Simulation summary

CaCu4P2 (P42/mnm), (211) surface, ending in Cu over CuP by r²SCAN → shift of the outer Cu atoms toward the vacuum, relative to the slab midplane -0.29 angstrom
PtCaSi (#62), (001)-oriented surface, top layer Ca, then Pt by r²SCAN → shift of the outer Ca atoms toward the vacuum, relative to the slab midplane 0.06 angstrom
Al2ZnO4 spinel (#227), (100)-oriented surface, top layer half a plane of Zn, then 2 O by r²SCAN → shift of the outer Zn atoms toward the vacuum, relative to the slab midplane -0.53 angstrom
RhTaGe (#62), (001)-oriented surface, top layer Rh, then Ge by r²SCAN → shift of the outer Rh atoms toward the vacuum, relative to the slab midplane -0.18 angstrom
AuBiCl6 (#2), (101)-oriented surface, top layer Cl, then Cl and 4 Cl by r²SCAN+rVV10 → shift of the outer Cl atoms toward the vacuum, relative to the slab midplane 0.07 angstrom
Zn3Ag2Y (#191), (10-11)-oriented surface, top layer half a plane of Zn, then Ag by r²SCAN → shift of the outer Zn atoms toward the vacuum, relative to the slab midplane -0.19 angstrom
SrV2O9P2 (#62), (100)-oriented surface, top layer Sr, then O, half a plane of O and P by r²SCAN+U → shift of the outer Sr atoms toward the vacuum, relative to the slab midplane -0.22 angstrom
ZrTa2C3 (Immm), (010) surface, ending in ZrTa2C3 over ZrTa2C3 by r²SCAN → shift of the outer C atoms toward the vacuum, relative to the slab midplane 0.01 angstrom, shift of the outer Ta atoms toward the vacuum, relative to the slab midplane -0.18 angstrom, shift of the outer Zr atoms toward the vacuum, relative to the slab midplane 0.00 angstrom